First-principles data

Q: What does DFT-PBEsol give for the (001) facet of NbSr2O4 in I4/mmm, #139?
A: The work function is 1.9 eV.

Q: What does DFT (r2SCAN) give for the (100) facet of Ni2Zr2P3 in C2/m, #12 (no spin)?
A: The work function is 4.7 eV.

Task: estimate the DFT (r2SCAN) result for the (321) surface of W in Im-3m.
Answer: work function 4.5 eV
When the (321) surface of W (Im-3m) is measured, the work function is 4.52 eV ((321) face, 298 K, field emission).

Task: estimate the DFT (r2SCAN) result for the (110) facet of Pt3NdB in P4mm, #99.
Answer: work function 3.9 eV

Task: estimate the DFT (r2SCAN) result for the (100) facet of RhThSi3 in I4mm, #107.
Answer: work function 3.9 eV

Q: What does DFT (r2SCAN) give for the (201) facet of InCu2Y2 in P4/mbm, #127?
A: The work function is 3.5 eV.

Task: estimate the DFT (r2SCAN) result for the (001) facet of NbHf4N5 in I4/m, #87.
Answer: work function 2.3 eV

Q: What does DFT (r2SCAN) give for the (11-20) facet of AlCo2 in P-3m1, #164?
A: The work function is 4.9 eV.

Task: estimate the DFT (r2SCAN) result for the (111) facet of Ni2SrP4 in Fddd, #70 (no spin).
Answer: work function 3.3 eV

Q: What does DFT (r2SCAN) give for the (112) facet of NiHf2 in I4/mcm, #140 (no spin)?
A: The work function is 3.8 eV.

Task: estimate the DFT (r2SCAN) result for the (221) facet of Be3Fe in Pm-3m, #221.
Answer: work function 4.6 eV

Q: What does DFT (r2SCAN) give for the (113) surface of TiCoGa5 in P4/mmm (no spin)?
A: The work function is 4.4 eV.

Task: estimate the r2SCAN+rVV10 result for the (110) facet of SrKN4 in I4_1/amd, #141.
Answer: work function 2.0 eV

Task: estimate the DFT (r2SCAN) result for the (011) surface of Y2Ge3 in Immm.
Answer: work function 3.8 eV

Task: estimate the DFT (r2SCAN) result for the (100) facet of NiPr2 in C2/m, #12 (no spin).
Answer: work function 2.9 eV

Task: estimate the DFT (r2SCAN) result for the (11-1) surface of V5C2 in P-1.
Answer: work function 3.8 eV